Simulation summary

RPBE ΔSCF on r2SCAN+rVV10 geometries gives a C atom (bonded to H, 2 C and Pd; C-C 1.40 to 1.44 Å, C-Pd 2.41 Å; one of 5 alike) of gaseous (allyl)(cyclopentadienyl)palladium (PdCp(allyl)) (free molecule) (remark: its lab check passed, but lacked some of these elements) a C 1s core ionization energy (vacuum-level reference, calibrated using one measured peak) of 289.61 eV and a C 1s core-level shift with respect to C bound to 4 H atoms in gaseous CH₄ of -1.23 eV.
LAK on r2SCAN geometries predicts that an O atom (neighbours Ga at 1.87 Å (which has 3 O), Ga at 1.88 Å (4 O), Ga at 2.09 Å (5 O); 2.49 Å from the defect) at an O vacancy (charge +1; the missing O was bonded to 3 Ga and 1 Zn; nearest metals Ga at 1.7 Å, Ga at 2.1 Å, Ga at 2.1 Å, Zn at 2.7 Å and Ga at 3.5 Å) in a-GaZnO (Ga:Zn = 5:1) (remark: a learned potential made the glass; this form is never the stable one in HSE06) has an integrated s spin density within the atom's PAW sphere of 0.006 electrons and a l = 1 projected spin population in the atom's PAW augmentation sphere of 0.053 electrons.
r2SCAN on r2SCAN+rVV10 geometries predicts that a surface Mo atom (bonded to H, O and 10 Mo; 1.1 Å below the adsorbate-free surface's top heavy atom; one of 2 alike) beside intact adsorbed trisilylamine on Mo(110)-(2×1)-O (θ = 1/2, 3-fold hollow sites) (at a coverage of 0.89/nm²) (remark: at best metastable, as a reacted form is lower) has a ground-state Bader charge of Mo of 0.41 e and a Bader charge on Mo in the core-hole state, including the charge of the hole of -0.03 e.
ωB97X-D3(BJ) gives gaseous SbEt (name: ethylantimony) a Sb–C interatomic distance (central atom to ligand) of 2.158 Å.
rev-vdW-DF2 predicts that the (011) surface of RhSi (space group Pnma) (outer planes as cut: Rh2/Rh2/Si2/Si2 at depths of 0.0/0.3/1.0/2.1 Å, axes: 5.6 × 3.1 × 6.4 Å) (remark: not checked against measurements) has a work function Φ of 4.94 eV.
ωB97X-D3(BJ) gives the gas-phase addition MoO2I2 + NH3 → MoO(NH2)(OH)I2 a Δ‡S at 298 K and 1 bar (singlet PES, referenced to separated reactants) of -150.9 J/(mol K) and a ΔZPVE from the separated reactants to the singlet TS of -1.4 kJ/mol.
DD-r2SCAN gives the C_O defect in beta-Ga₂O₃ (space group C2/m) (O site with Ga coordination number 3 and average bond distance 1.87 Å, supercell moment 0 μB for charge +2, 1 μB for charge +1, metastable atomic arrangement for charge +2) (remark: one charge is never the lowest (negative U); a lower electronic state was found; the host also self-traps holes; such values missed their lab check) a vertical luminescence energy for valence-band hole capture, initial defect charge +1 of 0.51 eV and a vertical absorption energy for exciting a valence band electron to the defect at charge +2 of 3.71 eV.
r2SCAN predicts that the Os_Si defect in 4H-SiC (space group P6₃mc) (k-type Si site, M = 1 μB (q = +1), M = 0 μB (q = 0), metastable structure at q = 0) (remark: such energies were too low in their lab check) has a vertical emission energy for radiative electron capture at charge state +1 of 1.55 eV, a vertical absorption energy for exciting an electron from the defect at charge 0 to the conduction band of 2.01 eV, a vertical luminescence energy for valence-band hole capture, initial defect charge 0 of 0.60 eV and a vertical absorption energy for exciting a valence band electron to the defect at charge +1 of 1.05 eV.